[r²SCAN] low-density a-InGaZnO4 model with ρ = 5.24 g·cm⁻³, O atom (bonded to 1 In, 1 Ga and 1 Zn; to 1 In, 1 Ga and 2 Zn without the defect; 2.80 Å from the defect) at an O vacancy holding two H (charge 0; as two H on metals; the missing O was bonded to 2 Ga and 2 Zn; nearest metals Ga at 1.8 Å, Zn at 2.1 Å, Ga at 2.7 Å, Zn at 2.7 Å and Zn at 3.6 Å) (remark: such values missed their lab check; a learned potential made the glass; includes a lasting rearrangement of the glass): ¹⁷O NMR quadrupolar coupling parameter C_Q = 4.94 MHz, ηQ = 0.32